| Crystal | Symmetry | System | Functional | Remark | Result |
|---|---|---|---|---|---|
| AgIrSc₂ | Fm3̄m, No. 225 | - | HISS | - | electronic density of states near the Fermi level (within about 0.4 eV) 0.432 states/eV per atom |
| (100)-oriented Ga₃Rh surface | P4₂/mnm, No. 136 | 12.9-Å-thick slab | r2SCAN | - | work function φ 4.63 eV |
| (101̄0)-oriented AlZnAg₂Y₄ surface | R3̄m, No. 166 | 5.8-Å-thick slab | HSE06 | doubtful: it includes the strain energy of another functional's geometry | specific surface energy 1.22 J m⁻² |
| ZnCoHf₄ | P4/mmm, No. 123 | - | GAM | - | theoretical VBM–CBM gap 0.00 eV |
| Nb5Rh | P2/m | - | r2SCAN | - | a-axis length 4.602 Å; lattice parameter b 3.270 Å; unit-cell parameter c 7.224 Å; density 9.140 g/cm³; average nearest-neighbor distance 2.781 Å; average distance from Rh to its 8 nearest neighbors 2.802 Å |
| NiTe₂V₂O₁₀ | P1̄, No. 2 | neutral Vac_O defect (next to 1 Te and 2 V), 30-atom simulation cell | r2SCANh | - | theoretical widest band gap in the vicinity of the Fermi level 1.819 eV; theoretical HOMO-LUMO gap 1.819 eV; total magnetic moment per cell 4 Bohr magnetons; largest atomic spin magnetic moment 1.687 Bohr magnetons |
| In6NPSb4 | Pmm2 | neutral In vacancy (next to 2 N), 24-atom cell, from the pure elements | PET-OMAD-S (machine-learned potential) | - | ΔE_f 2.11 eV |
| Mo₅Se₈Te₂ | - | neutral Te_Se defect (site 4 of 8) in a sheet, 30-atom simulation cell | r2SCAN | - | thickness between the outermost atoms 3.849 Å; average outward breathing displacement of the defect's nearest neighbours 0.005 Å; maximum atomic displacement in the host lattice 0.073 Å |